Calculated properties

| Formula | System | Theory | Remark | Ground-state Ga partial charge from intrinsic atomic orbitals [e] |
|---|---|---|---|---|
| Al2O3-covered Al0.25Ga0.75N(0001) | Ga atom (bonded to 1 O at 1.84 Å and 3 N at 1.94 Å; bonded to the added O; 1.1 Å into the Al0.25Ga0.75N from the interface at the Ga face (0001) of Al0.25Ga0.75N) at a Ga dangling bond (backed by three N) with added OH (charge 0; 0.3 Å into the amorphous Al2O3 from the interface at the Ga face (0001) of Al0.25Ga0.75N) in a stack | hybrid DFT (HSE06) | one small model of the interface; the glass has partly ordered | 0.94 |
| SiO2 on polar-face GaN | Ga atom (bonded to 1 F at 1.77 Å and 3 N at 1.93 to 1.96 Å; bonded to the added F; 0.8 Å into the GaN from the interface at the Ga face (0001) of GaN) at an O vacancy with added 2 F (charge 0; 0.9 Å into the amorphous SiO2 from the interface at the Ga face (0001) of GaN) in a stack | hybrid DFT (HSE06) | one small model of the interface | 1.00 |
| SiO2 on InGaZnO4 (both amorphous) | Ga atom (bonded to 5 O at 1.80 to 2.19 Å; 4.1 Å from the defect's centre; 0.9 Å into the amorphous InGaZnO4 from the interface) at C on O's site with added H (charge +7; 4.5 Å into the amorphous InGaZnO4 from the interface) in a stack | hybrid DFT (HSE06) | one small model of the interface; includes a wider rearrangement of the stack; an unsure alignment; atoms move off their sites | 1.16 |